{"formula": "Bi₂Sb₂Se₃Te₃", "sg": "Imm2, No. 44", "xc": "DFT-PBEsol", "volume [Å³ per atom]": 28.6}
{"formula": "B₁₃P₂", "sg": "R-3m, No. 166", "xc": "r2SCAN-L", "volume [Å³ per atom]": 9.0}
{"formula": "SrNi₃B (strontium nickel boride)", "sg": "Imma, No. 74", "xc": "HISS", "volume [Å³ per atom]": 14.6}
{"formula": "KNCO", "sg": "R3m, No. 160", "xc": "OFR2", "volume [Å³ per atom]": 19.2}
{"formula": "YAu4Ag2", "sg": "I4/mmm", "xc": "DFT-r2SCAN", "volume [Å³ per atom]": 19.4}
{"formula": "InBi₂Se₄ (indium bismuth selenide)", "sg": "R-3m, No. 166", "xc": "vdW-DF3-opt1", "volume [Å³ per atom]": 27.2}
{"formula": "Cd₄Sn₂STe₅", "sg": "P3m1, No. 156", "xc": "MACE-MPA-0 (machine-learned potential)", "volume [Å³ per atom]": 28.8}
{"formula": "Cs₂GeF₂Br₂Cl₂", "sg": "Fmmm, No. 69", "xc": "PET-MAD-S 1.6 (machine-learned potential)", "volume [Å³ per atom]": 30.0}